Simulation summary

tetragonal Mo4B (molybdenum boride) (P-4m2) by r²SCAN -> magnetic moment 0.0 μB per atom
tetragonal TmMnC (thulium manganese carbide) (P4_2/mmc) by r²SCAN (remark: 4f moments left out) -> magnetic moment 0.0 μB per atom
orthorhombic sodium niobate (Pna2_1) by r²SCAN -> magnetic moment 0.0 μB per atom
cubic Os2TaAl intermetallic (Fm-3m) by r²SCAN -> magnetic moment 0.0 μB per atom
NiGaAlS4 (Imma) by r²SCAN+rVV10 -> magnetic moment 0.0 μB per atom
tetragonal Y2MgC2 (yttrium magnesium carbide) (I4/mmm) by r²SCAN (remark: the magnetic order is undecided) -> magnetic moment 0.1 μB per atom
cubic Cu3MoO6 (copper molybdenum oxide) (Pa-3) by r²SCAN -> magnetic moment 0.0 μB per atom
hauerite (manganese disulfide) by r²SCAN+rVV10 -> magnetic moment 0.0 μB per atom
hexagonal CoFeSc2GaO7 (P6_3mc) by r²SCAN+U -> magnetic moment 0.0 μB per atom
orthorhombic tetraphosphorus nonaoxide (Pnma) by r²SCAN+rVV10 -> magnetic moment 0.0 μB per atom
hexagonal CsSr4YAs4 (cesium strontium yttrium arsenide) (P6_3/mmc) by r²SCAN -> magnetic moment 0.0 μB per atom
monoclinic BaIn2ZrSe6 (barium indium zirconium selenide) (C2/m) by r²SCAN -> magnetic moment 0.0 μB per atom